Computed values

Compound; Space group; System; Theory; Acoustic-phonon contribution to the hole resistivity, to the nearest 5% [%]; Hole DOS effective mass from the HSE06 band structure [m_e]
trigonal WB₂Se₂S₂; #156; carriers: holes; PBEsol, with HSE06's band energies; 35; 1.04
tetragonal magnesium hydride; #141; carriers: holes; PBEsol, with HSE06's band energies; 25; 1.08